Simulation summary

* Ca5CuO13V3 in P63/m, #176: r2SCAN cell volume per atom 13.4 Å^3/atom
* lead hafnate (PbHfO3) in Pnma, #62: r2SCAN area-averaged γ of the equilibrium crystal shape (ECS) 0.86 J/m^2, Wulff area ratio A_{hkl}/A_total for the dominant form 63 %, particle flatness (Wulff model) 1.01, Wulff shape elongation 1.01, degree of sphericity of the equilibrium crystal habit 0.84, energy of formation of a 5 nm nanocrystal -2.646 eV/atom
* gasparite-(La) (lanthanum arsenate): r2SCAN G 47 GPa, modulus of elasticity 123 GPa
* IrLaO6Rb3 in R-3c, #167: r2SCAN crystallographic density D_x 5.53 g/cm3, cohesive energy of the solid 4.61 eV/atom
* AsSe2Th3 in Immm, #71: r2SCAN E_f -1.70 eV/atom
* C12Lu2Zr11 in P-3, #147: r2SCAN bulk modulus 197 GPa
* Bi3SbSc4 in Pm-3m, #221, H_{i} defect: r2SCAN+rVV10 interstitial hydrogen binding energy -0.97 eV, relaxation volume of one H interstitial 1.0 Å^3, change in total magnetic moment of the cell on adding one H atom 0.00 μB
* silver zinc tin sulfide (Ag2ZnSnS4) in I-4, #82: HSE06 calculated direct band gap 1.64 eV, calculated energy gap including spin-orbit interaction 1.64 eV